{"formula": "Sc3RuPd2Ge3", "sg": "Amm2", "xc": "r2SCAN", "shear modulus [GPa]": 65.3, "Young's modulus [GPa]": 169, "Poisson ratio": 0.30, "density [g/cm³]": 7.31, "hydrostatic bulk modulus [GPa]": 140, "universal anisotropy index": 0.31}
{"formula": "ScAs3S6", "sg": "P2_1/m", "xc": "r2SCAN+rVV10", "shear modulus [GPa]": 15.8, "Young's modulus [GPa]": 40.2, "Poisson ratio": 0.27, "density [g/cm³]": 3.57, "hydrostatic bulk modulus [GPa]": 23.1, "universal anisotropy index": 4.1}
{"formula": "ThSi2", "sg": "P6/mmm", "measured": "density = 7.828 g/cm³ (hexagonal, X-ray)", "xc": "r2SCAN", "shear modulus [GPa]": 50.8, "Young's modulus [GPa]": 133, "Poisson ratio": 0.31, "density [g/cm³]": 7.81, "hydrostatic bulk modulus [GPa]": 114, "universal anisotropy index": 1.4}
{"formula": "Nb3MoMn8", "sg": "P1", "xc": "r2SCAN", "shear modulus [GPa]": 96.0, "Young's modulus [GPa]": 226, "Poisson ratio": 0.18, "density [g/cm³]": 7.84, "hydrostatic bulk modulus [GPa]": 117, "universal anisotropy index": 0.03}
{"formula": "ScPdAuZn", "sg": "F-43m", "xc": "r2SCAN", "shear modulus [GPa]": 27.9, "Young's modulus [GPa]": 78.0, "Poisson ratio": 0.40, "density [g/cm³]": 10.4, "hydrostatic bulk modulus [GPa]": 129, "universal anisotropy index": 2.3}
{"formula": "HfNiIrAl", "sg": "F-43m", "xc": "r2SCAN", "shear modulus [GPa]": 72.4, "Young's modulus [GPa]": 194, "Poisson ratio": 0.34, "density [g/cm³]": 12.7, "hydrostatic bulk modulus [GPa]": 202, "universal anisotropy index": 1.0}
{"formula": "Y3RuAl3Si2", "sg": "P-62m", "xc": "r2SCAN", "shear modulus [GPa]": 73.8, "Young's modulus [GPa]": 178, "Poisson ratio": 0.20, "density [g/cm³]": 4.80, "hydrostatic bulk modulus [GPa]": 99.0, "universal anisotropy index": 0.38}
{"formula": "CuGaMo2O8", "sg": "C2/c", "xc": "r2SCAN", "shear modulus [GPa]": 58.8, "Young's modulus [GPa]": 158, "Poisson ratio": 0.34, "density [g/cm³]": 5.92, "hydrostatic bulk modulus [GPa]": 164, "universal anisotropy index": 0.49}
{"formula": "AgS2O6F2", "sg": "P-1", "xc": "r2SCAN+rVV10", "shear modulus [GPa]": 10.0, "Young's modulus [GPa]": 25.8, "Poisson ratio": 0.29, "density [g/cm³]": 3.29, "hydrostatic bulk modulus [GPa]": 19.2, "universal anisotropy index": 2.6}
{"formula": "SrPdPt2Ga4", "sg": "R-3m", "xc": "r2SCAN", "shear modulus [GPa]": 34.4, "Young's modulus [GPa]": 90.9, "Poisson ratio": 0.32, "density [g/cm³]": 9.63, "hydrostatic bulk modulus [GPa]": 81.2, "universal anisotropy index": 2.7}
{"formula": "Mn2VS4", "sg": "P-1", "xc": "r2SCAN", "shear modulus [GPa]": 40.6, "Young's modulus [GPa]": 101, "Poisson ratio": 0.25, "density [g/cm³]": 3.92, "hydrostatic bulk modulus [GPa]": 62.9, "universal anisotropy index": 0.66}
{"formula": "V2FeGe", "sg": "Ama2", "xc": "r2SCAN", "shear modulus [GPa]": 101, "Young's modulus [GPa]": 254, "Poisson ratio": 0.25, "density [g/cm³]": 7.52, "hydrostatic bulk modulus [GPa]": 172, "universal anisotropy index": 0.25}